Q: What does dielectric-dependent r2SCAN hybrid on r2SCAN geometries give for Na interstitial at the interstitial-type Frank partial dislocation in Si [Fd-3m] (Burgers vector 1/3⟨111⟩, line along ⟨110⟩, fault plane (111), core structure: 5/7 ring, with every atom fourfold, one defect per 15.4 Å of line) (remark: the same calculation in r2SCAN missed its lab check)?
A: The binding energy to the dislocation (positive if they attract, charge +1) is 1.10 eV.

Q: What does DFT (r2SCAN) give for Au substituting for Ga at the As core of the Lomer edge dislocation in GaAs [F-43m] (Burgers vector 1/2⟨110⟩, line along ⟨110⟩, glide plane (001), core structure: 5/7 ring, one defect per 16.0 Å of line) (remark: this method missed its lab check in Si; includes the potential of a charged line, which depends on the cell; the crystal between the cell's cores is strongly sheared)?
A: The binding energy to the dislocation (positive if they attract, charge -2) is 1.76 eV.

Task: estimate the HSE06 on r2SCAN geometries result for lithium interstitial at the C-core 30-degree Shockley partial in SiC [F-43m] (Burgers vector 1/6⟨112⟩, line along ⟨110⟩, glide plane (111), core structure: glide set, with its core atoms paired along the line, one defect per 12.3 Å of line) (remark: the same calculation in r2SCAN missed its lab check in Si).
Answer: binding energy to the dislocation (positive if they attract, Fermi level 0.53 eV above the valence band) 0.46 eV and binding energy to the dislocation (positive if they attract, Fermi level 2.23 eV above the valence band) 1.72 eV